Computed values

Compound & Symmetry & System & Method & Result \\
\hline
LaYPS & #160 & (11$\bar{2}$0) face, film thickness 6.1 Å & PBEsol & work function 3.1 eV \\
Hf$_4$CN & #65 & (010) face, film thickness 3.8 Å & MACE-MPA-0 (machine-learned potential) & surface energy 2.0 J/m² \\
ordered LiBiSe$_{0.5}$S$_{0.5}$ & #6 & - & r2SCAN & volume 26 Å³ per atom \\
Cu$_2$CrGaO$_4$ & #12 & Cd substitutional on Cu (Cd$_\text{Cu}$), 1/8 substitution & PBEsol & net spin moment of the cell 0.906 μB; largest spin moment on one atom 2.419 μB \\